- Ba4LaO4 (I4/m): DFT (r2SCAN) energy width ΔE of the transparent range above the lowest plasmon resonance 1.48 eV, photon-energy span of the hyperbolic band 0.57 eV, C* value in CIELAB colour space 17, lightness in CIE L*a*b* colour space 55, colour coordinate a* 0.00, b* 17
- rhombohedral Rb<sub>3</sub>K<sub>3</sub>BaHfNb<sub>6</sub>O<sub>21</sub> (R3, #146): DFT (r2SCAN) modulus of elasticity in shear 46 GPa, Young's modulus 123 GPa
- orthorhombic BeZn<sub>8</sub>As<sub>6</sub> (Cmm2, #35): DFT (r2SCAN) K<sub>0</sub> 72 GPa
- Sm2O3 (Ia-3), temperature: 300: Boltzmann equation in PET-OMat, on a structure that the potential relaxed and DFT didn't κ<sub>C</sub>/(κ<sub>P</sub> + κ<sub>C</sub>) at room temperature (phonon BTE, ML potential) 8.73 %, MLIP-BTE ratio of four-phonon to total scattering for heat-conducting modes at room temperature 2.7 %, κ-weighted median phonon MFP (MLIP, BTE, 300 K) 137.7 nm, lattice thermal conductivity along the a axis at room temperature from the Boltzmann transport equation with a machine learning interatomic potential 8.95 W/(m K), lattice thermal conductivity κ<sub>b</sub> at room temperature from BTE calculations with an ML potential 8.95 W/(m K), lattice thermal conductivity along the c axis at room temperature (BTE, MLIP) 8.95 W/(m K) [experiment: thermal conductivity = 2.07 W/(m K) (cubic, Mn2O3 type)]